r²SCAN run on amorphous oxide of In and Ga in the atomic ratio 3:1, O atom (bonded to 3 In and 1 Ga; to 3 In without the defect; 2.96 Å from the defect) at an O vacancy holding one H (charge +1; as H on metal; the missing O was bonded to 3 In and 1 Ga; nearest metals In at 2.0 Å, In at 2.2 Å, In at 2.3 Å, Ga at 2.9 Å and In at 3.7 Å) (remark: not checked against measurements; a learned potential made the glass; without the cell's charged background, about 0.2 eV higher per unit of positive charge; with the core hole its sign may differ) finished: initial-state O 1s binding-energy shift (relative to its element's mean in the defect-free film) = 0.37 eV, initial-state O 1s binding-energy shift (relative to the same atom without the defect) = 0.51 eV
r²SCAN run on amorphous indium gallium zinc oxide with an atomic ratio of In:Ga:Zn = 4:2:3, O atom (bonded to 2 Ga and 1 Zn; 3.68 Å from the defect) at an O vacancy holding two H (charge 0; as two H on metals; the missing O was bonded to 4 In; nearest metals In at 2.1 Å, In at 2.2 Å, In at 2.6 Å, In at 2.6 Å and In at 3.3 Å) (remark: not checked against measurements; a learned potential made the glass; with the core hole its sign may differ) finished: initial-state O 1s binding-energy shift (relative to its element's mean in the defect-free film) = 0.38 eV, initial-state O 1s binding-energy shift (relative to the same atom without the defect) = 0.12 eV
r²SCAN run on low-density amorphous InGaZnO4 (4.75 g/cm³), O atom (neighbours Ga at 1.82 Å (which has 4 O), Zn at 1.92 Å (4 O), In at 2.05 Å (5 O)), undefected host, quenched structure no. 3 (remark: not checked against measurements; a learned potential made the glass) finished: initial-state O 1s binding-energy shift (relative to its element's mean in the defect-free film) = -0.14 eV
r²SCAN run on amorphous In-Ga-Zn oxide (In:Ga:Zn = 1:2:1), O atom (bonded to 3 Ga; 2.93 Å from the defect) at an O vacancy (charge 0; the missing O was bonded to 1 In and 2 Ga; nearest metals Ga at 1.4 Å, In at 1.7 Å, Ga at 2.9 Å, Zn at 3.3 Å and Ga at 3.4 Å) (remark: not checked against measurements; a learned potential made the glass; with the core hole its sign may differ) finished: initial-state O 1s binding-energy shift (relative to its element's mean in the defect-free film) = -0.22 eV, initial-state O 1s binding-energy shift (relative to the same atom without the defect) = -0.06 eV
r²SCAN run on amorphous oxide of In and Zn in the atomic ratio 1:2, O atom (bonded to 3 Zn; 3.07 Å from the defect) at interstitial H (charge -1; as a hydroxyl; nearest metals Zn at 2.5 Å, Zn at 2.5 Å, Zn at 2.7 Å, In at 2.9 Å and Zn at 3.1 Å) (remark: not checked against measurements; a learned potential made the glass; it may ionize in a larger cell; metals trap two of the electrons, and in HSE06 such forms are almost never as stable as charge +1; includes a lasting rearrangement of the glass; without the cell's charged background, about 0.2 eV higher per unit of positive charge; with the core hole its sign may differ) finished: initial-state O 1s binding-energy shift (relative to its element's mean in the defect-free film) = -0.31 eV, initial-state O 1s binding-energy shift (relative to the same atom without the defect) = -0.02 eV
r²SCAN run on amorphous oxide of Ga and Zn in the atomic ratio 2:1, O atom (bonded to 1 Ga and 2 Zn; 3.00 Å from the defect) at interstitial H (charge +1; as a hydroxyl; nearest metals Ga at 2.2 Å, Ga at 2.3 Å, Ga at 2.6 Å, Ga at 2.8 Å and Ga at 3.4 Å) (remark: not checked against measurements; a learned potential made the glass; without the cell's charged background, about 0.2 eV higher per unit of positive charge; with the core hole its sign may differ) finished: initial-state O 1s binding-energy shift (relative to its element's mean in the defect-free film) = -0.55 eV, initial-state O 1s binding-energy shift (relative to the same atom without the defect) = 0.23 eV
r²SCAN run on amorphous indium gallium zinc oxide with an atomic ratio of In:Ga:Zn = 1:1:4, O atom (bonded to 1 In and 3 Zn; 3.02 Å from the defect) at interstitial H (charge -1; as H on metal; nearest metals Zn at 1.6 Å, Zn at 1.9 Å, Zn at 2.6 Å, Zn at 2.8 Å and Zn at 2.9 Å) (remark: not checked against measurements; a learned potential made the glass; usually not the lowest form at this charge; includes a lasting rearrangement of the glass; without the cell's charged background, about 0.2 eV higher per unit of positive charge; with the core hole its sign may differ) finished: initial-state O 1s binding-energy shift (relative to its element's mean in the defect-free film) = 0.42 eV, initial-state O 1s binding-energy shift (relative to the same atom without the defect) = -0.03 eV
r²SCAN run on amorphous indium gallium zinc oxide with an atomic ratio of In:Ga:Zn = 2:1:1, O atom (bonded to 2 In and 1 Ga; 2.26 Å from the defect) at an O vacancy (charge +2; the missing O was bonded to 1 In and 2 Ga; nearest metals Ga at 2.3 Å, In at 2.5 Å, Ga at 2.6 Å, In at 3.1 Å and In at 3.6 Å) (remark: not checked against measurements; a learned potential made the glass; without the cell's charged background, about 0.2 eV higher per unit of positive charge; with the core hole its sign may differ) finished: initial-state O 1s binding-energy shift (relative to its element's mean in the defect-free film) = -0.07 eV, initial-state O 1s binding-energy shift (relative to the same atom without the defect) = 0.04 eV
r²SCAN run on amorphous In-Ga-Zn oxide (In:Ga:Zn = 2:1:2), O atom (bonded to 3 In and 1 Zn; 2.86 Å from the defect) at interstitial H (charge -1; as H on metal; nearest metals Zn at 1.8 Å, In at 1.8 Å, Zn at 3.0 Å, Ga at 3.0 Å and In at 3.0 Å) (remark: not checked against measurements; a learned potential made the glass; usually not the lowest form at this charge; includes a lasting rearrangement of the glass; without the cell's charged background, about 0.2 eV higher per unit of positive charge; with the core hole its sign may differ) finished: initial-state O 1s binding-energy shift (relative to its element's mean in the defect-free film) = 0.21 eV, initial-state O 1s binding-energy shift (relative to the same atom without the defect) = -0.14 eV
r²SCAN run on amorphous indium gallium zinc oxide with an atomic ratio of In:Ga:Zn = 1:1:2, O atom (bonded to 2 Ga and 1 Zn; 3.83 Å from the defect) at an O vacancy holding two H (charge 0; as two H on metals; the missing O was bonded to 2 In and 2 Zn; nearest metals Zn at 2.1 Å, Zn at 2.2 Å, In at 2.2 Å, In at 2.5 Å and Zn at 3.5 Å) (remark: not checked against measurements; a learned potential made the glass; with the core hole its sign may differ) finished: initial-state O 1s binding-energy shift (relative to its element's mean in the defect-free film) = 0.34 eV, initial-state O 1s binding-energy shift (relative to the same atom without the defect) = 0.14 eV
r²SCAN run on amorphous indium gallium zinc oxide with an atomic ratio of In:Ga:Zn = 2:2:1, O atom (neighbours In at 2.02 Å (which has 5 O), In at 2.06 Å (5 O), In at 2.32 Å (6 O)), undefected host, quenched structure no. 3 (remark: not checked against measurements; a learned potential made the glass) finished: initial-state O 1s binding-energy shift (relative to its element's mean in the defect-free film) = 0.00 eV
r²SCAN run on amorphous In2O3, O atom (bonded to 4 In; 3.00 Å from the defect) at interstitial H (charge -1; as H on metal; nearest metals In at 1.9 Å, In at 2.0 Å, In at 2.8 Å, In at 2.8 Å and In at 3.1 Å) (remark: not checked against measurements; a learned potential made the glass; usually not the lowest form at this charge; includes a lasting rearrangement of the glass; without the cell's charged background, about 0.2 eV higher per unit of positive charge; with the core hole its sign may differ) finished: initial-state O 1s binding-energy shift (relative to its element's mean in the defect-free film) = -0.26 eV, initial-state O 1s binding-energy shift (relative to the same atom without the defect) = -0.27 eV
r²SCAN run on amorphous indium gallium zinc oxide with an atomic ratio of In:Ga:Zn = 4:1:1, O atom (bonded to 3 In and 1 Ga; to 2 In and 1 Ga without the defect; 3.08 Å from the defect) at an O vacancy holding one H (charge +1; as H on metal; the missing O was bonded to 2 In and 1 Ga; nearest metals In at 2.0 Å, In at 2.2 Å, Ga at 2.9 Å, In at 3.3 Å and In at 3.9 Å) (remark: not checked against measurements; a learned potential made the glass; includes a lasting rearrangement of the glass; without the cell's charged background, about 0.2 eV higher per unit of positive charge; with the core hole its sign may differ) finished: initial-state O 1s binding-energy shift (relative to its element's mean in the defect-free film) = 0.29 eV, initial-state O 1s binding-energy shift (relative to the same atom without the defect) = 0.14 eV
r²SCAN run on amorphous indium gallium zinc oxide with an atomic ratio of In:Ga:Zn = 2:3:1, O atom (bonded to 2 In and 1 Ga; 3.29 Å from the defect) at interstitial H (charge -1; as H on metal; nearest metals In at 1.8 Å, In at 2.1 Å, Ga at 2.9 Å, In at 3.0 Å and Ga at 3.4 Å) (remark: not checked against measurements; a learned potential made the glass; usually not the lowest form at this charge; without the cell's charged background, about 0.2 eV higher per unit of positive charge; with the core hole its sign may differ) finished: initial-state O 1s binding-energy shift (relative to its element's mean in the defect-free film) = -0.53 eV, initial-state O 1s binding-energy shift (relative to the same atom without the defect) = -0.04 eV
r²SCAN run on amorphous Ga-Zn oxide (Ga:Zn = 1:1), O atom (bonded to 1 Ga and 3 Zn; 2.96 Å from the defect) at an O vacancy holding one H (charge -1; as H on metal; the missing O was bonded to 2 Ga and 2 Zn; nearest metals Ga at 1.3 Å, Zn at 1.8 Å, Zn at 2.1 Å, Zn at 3.2 Å and Zn at 3.4 Å) (remark: not checked against measurements; a learned potential made the glass; metals trap two of the electrons, and in HSE06 such forms are almost never as stable as charge +1; without the cell's charged background, about 0.2 eV higher per unit of positive charge; with the core hole its sign may differ) finished: initial-state O 1s binding-energy shift (relative to its element's mean in the defect-free film) = 0.32 eV, initial-state O 1s binding-energy shift (relative to the same atom without the defect) = -0.04 eV
r²SCAN run on amorphous oxide of Ga and Zn in the atomic ratio 5:1, O atom (bonded to 3 Ga; 3.88 Å from the defect) at interstitial H (charge -1; as H on metal; nearest metals Ga at 1.7 Å, Ga at 2.0 Å, Ga at 2.5 Å, Zn at 2.9 Å and Ga at 3.1 Å) (remark: not checked against measurements; a learned potential made the glass; usually not the lowest form at this charge; without the cell's charged background, about 0.2 eV higher per unit of positive charge; with the core hole its sign may differ) finished: initial-state O 1s binding-energy shift (relative to its element's mean in the defect-free film) = 0.36 eV, initial-state O 1s binding-energy shift (relative to the same atom without the defect) = -0.06 eV